First-principles data

ordered W0.25Mo0.75Te2 [Imm2, No. 44], external pressure of 4.5 GPa | optB88-vdW (remark: doubtful) | conduction-band effective mass 0.49 m_0
α-silver antimony sulfide [C2/c, No. 15] | mBJ | theoretical band-gap energy 1.74 eV; vs experimental value: band gap = 1.7 eV (miargyrite)